Simulation summary

r2SCAN ΔSCF gives a defect pair of a substitutional Ga impurity at the Al site and H at an interstitial site in sapphire (Al$_2$O$_3$) (charge -1, atom: Al with 1 H at 1.75 Å and 6 O at 1.87 to 2.09 Å, 1.8 Å from the defect) (remark: such values missed their lab check, which had only other elements) a core-level Al 2p binding-energy shift (relative to the perfect crystal) of -0.34 eV, an initial-state part of the Al 2p shift (relative to the perfect crystal) of -0.16 eV and a final-state (screening) part of the Al 2p shift (relative to the perfect crystal) of -0.18 eV.